Calculated properties

Formula, Symmetry, Theory, Remark, Alloy formation enthalpy from the C2 parent compounds Ge3SiO8 and Sn3SiO8 [meV atom⁻¹]
Sn2GeSiO8, "C2, No. 5", PBEsol, doubtful: the cell and its end members may not have kept one structure, 93.8
SnGe2SiO8, C2, PBE, doubtful: it includes the strain energy of another functional's geometry, 27.2